When neutral V_In in ordered In0.5Al0.5N (I-42d, #122) (32-atom supercell, referenced to the pure elements) is calculated with PBE+D3(BJ) (remark: doubtful: it includes the strain energy of another functional's geometry), the defect formation energy is 5.71 eV.
When neutral Ti_Ru in B2 TiRu (Pm-3m, #221) (in the ruthenium-rich limit, using a cell of 32 atoms) is calculated with revTPSS (remark: doubtful: it includes the strain energy of another functional's geometry), the defect formation energy is 3.34 eV.
We ran PET-OMAD-S (machine-learned potential) on a neutral Sc vacancy in ScCd3 (P63/mmc) (24-atom cell, Cd-rich) and found that its defect formation energy is 0.57 eV.
We ran r2SCAN meta-GGA on a neutral Ti-on-Hf antisite (site 3 of 4) in Hf4TiC2N3 (Cm) (30-atom cell, from the pure elements) and found that its defect formation energy is 0.25 eV.
When neutral V_Te (site 1 of 3) in ordered Bi2Se1.5Te1.5 (Cm, #8) (30-atom supercell, referenced to the pure elements) is calculated with r2SCAN+D3(BJ), the defect formation energy is 1.80 eV.
We ran r2SCAN meta-GGA on neutral C_Si (site 5 of 6) in Si6Ge3CSn2 (P1, #1) (36-atom supercell, referenced to the pure elements) (remark: doubtful: it includes the strain energy of another functional's geometry) and found that its defect formation energy is 3.21 eV.
We ran DFT (PBE) on neutral V_S (site 2 of 5) in ordered Hg0.4Zn0.6S (Cm, #8) (30-atom supercell, referenced to the pure elements) (remark: doubtful: it includes the strain energy of another functional's geometry) and found that its defect formation energy is 3.29 eV.
We ran PET-OMat-S (machine-learned potential) on neutral Si_i in β-Si3N4 (in the silicon-rich limit, using a cell of 28 atoms) and found that its defect formation energy is 6.25 eV.
We ran DFT (PBEsol) on neutral Zr_i in TlCuZrN2 (P-4m2, #115) (40-atom supercell, referenced to the pure elements) (remark: doubtful) and found that its defect formation energy is -2.86 eV.
When neutral Sn_Si (site 3 of 4) in ordered Sn0.2Si0.8C (R3m, #160) (30-atom supercell, referenced to the pure elements) is calculated with PBE+D3(BJ) (remark: doubtful: it includes the strain energy of another functional's geometry), the defect formation energy is 2.07 eV.
We ran rev-vdW-DF2 on a neutral N interstitial in rock-salt ZrN (Fm-3m) (32-atom cell, Zr-rich) (remark: doubtful: it includes the strain energy of another functional's geometry) and found that its defect formation energy is 7.32 eV.
We ran DFT-LDA on neutral In_Sb (site 5 of 7) in In6GaSb7 (R3m, #160) (42-atom supercell, referenced to the pure elements) (remark: doubtful: it includes the strain energy of another functional's geometry) and found that its defect formation energy is 1.26 eV.